We ran HSE06-D3(BJ)//r2SCAN+rVV10 on MoCl5 adsorbed on a full inhibitor layer of butylphosphonic acid (bound by BuPO3H2 + OH* → PC4H10O3* + H2O; 0.7 per nm²) on methylated amorphous SiO2 (a model of SiOCH), with 2.8 Si-CH3 and 1.4 OH per nm² (1.45 nm² cell) (remark: not checked against measurements; one patch of a glass that a learned potential made; the slab may have a lower form) and found that its molecular adsorption energy, E(surface + molecule) − E(surface) − E(molecule) is -1.51 eV.